Within r2SCAN on HSE06 geometries, an interstitial Au atom (Auᵢ) in 4H-SiC (P6₃mc) (4H polytype, charge 0, spin 1/2, about C1 symmetry, nucleus: C with 4 Si at 1.79 to 1.90 Å, 1.79 Å from the atom with the most spin) (remark: this charge is never the stable one; in a test radical the isotropic part was over 25% off the all-electron value) is found to have an A_iso(¹³C) of 34.0 MHz and an anisotropic ¹³C HFC A_aniso (A∥ = A_iso + 2A_aniso) of 5.02 MHz.